Q: What does DFT (r2SCAN) give for Co3Fe2Ga (0001) (#164)?
A: The surface energy per unit area is 2.52 J/m^2.

Q: What does DFT (r2SCAN) give for Hf3NSi3Ta2 (21-31) (#193)?
A: The surface energy per unit area is 2.52 J/m^2.

Task: estimate the r2SCAN+rVV10 result for the (21-1) surface of Tl6Cd2Br3Cl7 (Pm).
Answer: surface energy per unit area 0.26 J/m^2

Task: estimate the r2SCAN+rVV10 result for the (001) surface of K5(CN2)2Br (I4/mmm) (remark: may be polar).
Answer: surface energy per unit area 0.99 J/m^2

Task: estimate the DFT (r2SCAN) result for Ge3LaRh (100) (#223) (terminated at a different atomic plane).
Answer: surface energy per unit area 0.93 J/m^2

Q: What does DFT (r2SCAN) give for the (01-11) surface of BiCuS2 (P3m1)?
A: The surface energy per unit area is 0.29 J/m^2.

Q: What does r2SCAN+rVV10 give for Cu3Se2TaTe2 (311) (#216) (remark: may be polar)?
A: The surface energy per unit area is 0.77 J/m^2.

Q: What does r2SCAN+rVV10 give for AuTe2Y (20-1) (#8) (remark: may be polar)?
A: The surface energy per unit area is 0.31 J/m^2.